First-principles data

[r2SCAN] Ca₂HfNbN₄ (P2/m, monoclinic): states at Fermi level with spin-orbit coupling = 0.22 per eV per atom, cohesive energy with spin-orbit coupling = 6.05 eV/atom
[r2SCAN] Au₅GaAl (Imma, orthorhombic): states at Fermi level with spin-orbit coupling = 0.34 per eV per atom
[r2SCAN] Mg₂AuGe (P4/mmm, tetragonal): states at Fermi level with spin-orbit coupling = 0.29 per eV per atom
[r2SCAN] LaPtGe3 (P2/m): states at Fermi level with spin-orbit coupling = 0.30 per eV per atom
[r2SCAN] Zr₃C₂Sb (P6₃/mmc, hexagonal): states at Fermi level with spin-orbit coupling = 0.37 per eV per atom
[r2SCAN] Ba₂RhPt₃As₄ (P4̄m2, tetragonal): states at Fermi level with spin-orbit coupling = 0.54 per eV per atom
[r2SCAN] Hf₃NiSi₃ (C2/m, monoclinic): states at Fermi level with spin-orbit coupling = 0.37 per eV per atom, cohesive energy with spin-orbit coupling = 6.12 eV/atom
[r2SCAN] TaV₂Mo₆ (P1̄, triclinic): states at Fermi level with spin-orbit coupling = 0.53 per eV per atom
[r2SCAN] ScIrGaAl₄ (P4/mmm, tetragonal): states at Fermi level with spin-orbit coupling = 0.25 per eV per atom
[r2SCAN] LaSc₂Pt₂ (I4/mmm, tetragonal): states at Fermi level with spin-orbit coupling = 1.49 per eV per atom, cohesive energy with spin-orbit coupling = 5.53 eV/atom
[r2SCAN+rVV10] KLiUSe₃ (P2₁/m, monoclinic): states at Fermi level with spin-orbit coupling = 0.46 per eV per atom
[r2SCAN] Ta3Ru2Rh (P4/mmm): states at Fermi level with spin-orbit coupling = 0.62 per eV per atom, cohesive energy with spin-orbit coupling = 7.07 eV/atom
[r2SCAN] VNi₂Pt (I4̄m2, tetragonal): states at Fermi level with spin-orbit coupling = 0.72 per eV per atom, cohesive energy with spin-orbit coupling = 5.11 eV/atom
[r2SCAN] Hf4Co2Ga5 (P2/m): states at Fermi level with spin-orbit coupling = 0.41 per eV per atom
[r2SCAN] HfTi₃N (Pmn2₁, orthorhombic): states at Fermi level with spin-orbit coupling = 0.59 per eV per atom, cohesive energy with spin-orbit coupling = 5.79 eV/atom
[r2SCAN] Hf₂NbFe (P4/mmm, tetragonal): states at Fermi level with spin-orbit coupling = 0.72 per eV per atom, cohesive energy with spin-orbit coupling = 5.76 eV/atom
[r2SCAN+rVV10] Sr2Pt4InBi3 (P-4m2): states at Fermi level with spin-orbit coupling = 0.51 per eV per atom
[r2SCAN] Ca₃Au₈Sn₃ (C2/m, monoclinic): states at Fermi level with spin-orbit coupling = 0.37 per eV per atom
[r2SCAN] IrPtSn4 (P4/mmm): states at Fermi level with spin-orbit coupling = 0.22 per eV per atom
[r2SCAN] La₂TiPt₄Ge₃ (P4̄m2, tetragonal): states at Fermi level with spin-orbit coupling = 0.64 per eV per atom
[r2SCAN] Ti₃Fe₂Sn₃ (P6̄2m, hexagonal): states at Fermi level with spin-orbit coupling = 0.35 per eV per atom
[r2SCAN+rVV10] K₂CeThTe₄ (P2/m, monoclinic): states at Fermi level with spin-orbit coupling = 0.68 per eV per atom
[r2SCAN] Y₁₁Au₄In₉ (Cmmm, orthorhombic): states at Fermi level with spin-orbit coupling = 0.50 per eV per atom
[r2SCAN] AcRuSiH (P4/nmm, tetragonal): states at Fermi level with spin-orbit coupling = 0.28 per eV per atom